Calculated properties

MoWS₃O (space group P1, No. 1)
functional: DFT (r2SCAN)
remark: doubtful: the cells may differ in a second way, such as a distortion that only some of them made, so their differences needn't come from the stated change
density of states N(E) averaged over approximately E_F ± 0.4 eV: 0.304 states/eV per atom
ΔE vs. Amm2 order: -84.10 meV per atom

Mo₂VN₃ (space group P6₃/mmc, No. 194)
functional: revPBE
density of states N(E) averaged over approximately E_F ± 0.4 eV: 0.468 states/eV per atom